First-principles data

compound & space group & case & functional & remark & result \\
\hline
CeB₂O₄Cl & P1̄ & (001)-oriented surface, Cl-terminated, with Ce beneath & r2SCAN+U & - & moment within spheres of topmost atoms (Ce) 0.95 μB \\
Y₂Cu(SO₄)₂(TeO₃)₂ & P1̄ & (001)-oriented surface, Y-terminated, with O beneath & r²SCAN & - & moment within spheres of topmost atoms (Cu) 0.68 μB \\
BaCaCo₂F₈ & P1̄ & (110)-oriented surface, terminated by 2 F, with F beneath & r2SCAN+U & - & moment within spheres of topmost atoms (Co) 2.56 μB \\
MgIrAsO₆ & P3̄1c & (101̄0)-oriented surface, terminated by AsO₂ (out of IrAsO₄), with IrO₂ (out of IrAsO₄) and Mg₂O₄ beneath & r²SCAN & - & moment within spheres of topmost atoms (Ir) 0.34 μB \\
CoFeO(PO4) & Pnma & (001) surface, ending in 2 O over Fe & r2SCAN+U & - & moment within spheres of topmost atoms (Fe) 3.70 μB; moment within spheres of topmost atoms (Co) 2.54 μB \\
Ta₅Nb₄Fe & P4/mmm & (110)-oriented surface, Ta₅Nb₄Fe-terminated, with Ta₅Nb₄Fe beneath & r²SCAN & - & moment within spheres of topmost atoms (Fe) 2.24 μB \\
Dy₂CoGe₂ & C2/m & (001)-oriented surface, Dy-terminated, with Ge beneath & r²SCAN & 4f moments left out & moment within spheres of topmost atoms (Co) 1.26 μB \\
Dy₃CoGaSe₇ & P6₃ & (101̄0)-oriented surface, terminated by half a plane of Co, with Se, Se, Se, Dy, Dy, Se, GaSe, Dy, Se, Se, Se, Se, Dy, GaSe, Se, Dy, Dy, Se, Se, Se and 2 Co beneath & r²SCAN & 4f moments left out & moment within spheres of topmost atoms (Co) 2.18 μB \\
CuGeF₆ & P1̄ & (111)-oriented surface, F-terminated, with 2 F beneath & r²SCAN & - & moment within spheres of topmost atoms (Cu) 0.79 μB \\
BaMnS2 & Cmcm & (130) surface, ending in Mn over BaS & r2SCAN+rVV10 & - & moment within spheres of topmost atoms (Mn) 3.88 μB \\
BaSm2CoO5 & Immm & (100) surface, ending in BaSm2CoO5 over BaSm2CoO5 & r2SCAN+U & 4f moments left out & moment within spheres of topmost atoms (Co) 2.48 μB \\
C₂H₈Cl₂CuN₄ & C2/c & (001)-oriented surface, NCl-terminated, with Cu beneath & r2SCAN+rVV10 & - & moment within spheres of topmost atoms (Cu) 0.48 μB \\
C₂₂H₂₄CuN₄O₄ & P1̄ & (111)-oriented surface, terminated by half a plane of H, with half a plane of H and H beneath & r2SCAN+rVV10 & - & moment within spheres of topmost atoms (Cu) 0.63 μB \\
CaIrO4 & P21 & (100) surface, ending in O over O and CaIr & r²SCAN & - & moment within spheres of topmost atoms (O) 0.01 μB; moment within spheres of topmost atoms (Ir) 0.11 μB \\
W2MnB2 & P4/mbm & (201) surface, ending in B over W & r²SCAN & - & moment within spheres of topmost atoms (Mn) 2.97 μB \\
NiScON & P4/mmm & (110) surface, ending in NiScON over NiScON & r²SCAN & - & moment within spheres of topmost atoms (Ni) 1.50 μB \\
Mn₅Fe₃ & Cmmm & (221)-oriented surface, Mn₅Fe₃-terminated, with Mn₅Fe₃ beneath & r²SCAN & - & moment within spheres of topmost atoms (Fe) 2.75 μB \\
CuNbO3F & P-1 & (010) surface, ending in O over Cu & r²SCAN & - & moment within spheres of topmost atoms (Cu) 0.67 μB \\
FeGa₂(PO₄)₃ & C2 & (101̄)-oriented surface, O-terminated, with O and GaPO₂ beneath & r2SCAN+U & - & moment within spheres of topmost atoms (Fe) 3.80 μB \\
CoAs₂O₆ & P3̄1m & (0001)-oriented surface, terminated by half a plane of Co, with 3 O beneath & r2SCAN+U & - & moment within spheres of topmost atoms (Co) 2.46 μB \\
GeV₂O₄F₂ & Pnma & (010)-oriented surface, F-terminated, with VO beneath & r2SCAN+U & - & moment within spheres of topmost atoms (V) 1.39 μB \\
Nd2CoMnO6 & P21/c & (111) surface, ending in O over 3 O & r2SCAN+U & 4f moments left out & moment within spheres of topmost atoms (Co) 2.46 μB; moment within spheres of topmost atoms (Mn) 2.67 μB \\
Gd2Mo2C3 & C2/m & (100) surface, ending in half a plane of C over Gd & r²SCAN & - & moment within spheres of topmost atoms (Gd) 6.97 μB \\
V₅As₃ & I4/mcm & (110)-oriented surface, terminated by half a plane of As, with 2 V beneath & r²SCAN & - & moment within spheres of topmost atoms (V) 1.65 μB \\